Simulation summary

cubic Cr3Pt (space group Pm-3n, cubic)
functional: r²SCAN
rms displacement along one axis at 298 K (Cr): 0.067 Å
rms displacement along one axis at 298 K (Pt): 0.064 Å

orthorhombic CaCuO2 (space group Cmmm, orthorhombic)
functional: r²SCAN
rms displacement along one axis at 298 K (Ca): 0.086 Å
rms displacement along one axis at 298 K (Cu): 0.077 Å
rms displacement along one axis at 298 K (O): 0.090 Å